Simulation summary

[PET-OMAD-S (machine-learned potential)] YCdCu (I4mm, tetragonal): C44 = 37.44 GPa, Poisson's ratio from the Hill-averaged bulk and shear moduli = 0.354, polycrystalline longitudinal elastic wave velocity vl = 3.693 km s⁻¹, polycrystalline transverse sound velocity = 1.756 km s⁻¹, Debye temperature ΘD from the average sound velocity = 216.7 K
[MACE-MPA-0 (machine-learned potential)] ordered ZrIn0.5Al0.5 (I-4m2, tetragonal): C44 = 47.44 GPa, Poisson's ratio from the Hill-averaged bulk and shear moduli = 0.311
[PET-OMAD-S (machine-learned potential)] BeZn2STe2 (P63mc, hexagonal): C44 = 24.92 GPa, Poisson's ratio from the Hill-averaged bulk and shear moduli = 0.281, polycrystalline longitudinal elastic wave velocity vl = 4.379 km s⁻¹, polycrystalline transverse sound velocity = 2.418 km s⁻¹, Debye temperature ΘD from the average sound velocity = 281.8 K
[SevenNet-0 (machine-learned potential)] Pd9Al2Cd (P-3m1, trigonal): C44 = 29.76 GPa, Poisson's ratio from the Hill-averaged bulk and shear moduli = 0.396, polycrystalline longitudinal elastic wave velocity vl = 4.500 km s⁻¹, polycrystalline transverse sound velocity = 1.871 km s⁻¹, Debye temperature ΘD from the average sound velocity = 252.5 K